| Formula | Symmetry | Functional | Remark | Result | experiment |
|---|---|---|---|---|---|
| PbSi4C5 | I-4 | SevenNet-l3i5 (machine-learned potential) | - | atomic volume 11.7 Å³/atom | - |
| hexagonal MoWO4 | P-6m2 | DFT (LDA) | - | lowest optical phonon frequency at Γ (imaginary shown as negative) 28.07 1/cm | - |
| α-Fe | - | DFT (LDA) | - | total magnetic moment per atom 2.01 μ_B/atom | saturation moment per atom = 2.2 μB (bcc) |
| rhombohedral GaInN2 | R-3m | DFT-r2SCAN | doubtful | relative permittivity ε_r (electronic contribution, averaged over directions) 8.310; directionally averaged long-wavelength refractive index 2.883 | - |